Computed values

* Sc2MgAg3 in P-3m1: r2SCAN ωp 3.73 eV, Fermi velocity vF (rms) 4.05 ×10⁵ m/s, ρλ 15.5 ×10⁻¹⁶ Ω m², minimum plasma energy ħω_p 3.70 eV, largest principal plasma frequency 3.79 eV, best-axis ρλ 15.4 ×10⁻¹⁶ Ω m²
* Mg4Y3Sr in No. 123: r2SCAN imaginary dielectric function ε2 (interband only) at 3 eV 8.0, imaginary dielectric function ε2 (interband only) at 5 eV 3.9
* C12H12AgK5N2O22S4 in No. 2: r2SCAN+rVV10 2p-projected electron count per O site in the occupied bands 4.8, occupied O 2p band centre relative to the VBM -3.63 eV, 2p-projected electron count per N site in the occupied bands 1.9, occupied N 2p band centre relative to the VBM -8.02 eV, 1s-projected electron count per H site in the occupied bands 0.5, occupied H 1s band centre relative to the VBM -6.90 eV
* HfAg2F6 in No. 14: r2SCAN mn* at 6° to the bc-plane normal 0.56 m_e, electron effective mass along the b axis 0.60 m_e, me* at 6° from c 0.63 m_e
* C12H16O3 in No. 4: r2SCAN+rVV10 energy above the convex hull 151 meV/atom, E_coh 4.73 eV atom⁻¹, ρ 1.36 g/cm^3
* RhCeAsO in No. 129: r2SCAN formation energy -2.14 eV atom⁻¹
* W3MnK2O12 in No. 166: r2SCAN+U conduction-band effective mass 0.59 m_e
* Sr6Zn5In in Cmmm: r2SCAN principal EFG component Vzz at the In site -2.12 ×10²¹ V/m², In-site field-gradient asymmetry parameter 0.41, absolute value of the nuclear quadrupole coupling constant of indium 39.5 MHz, highest zero-field quadrupole resonance frequency of the In nuclei 6.49 MHz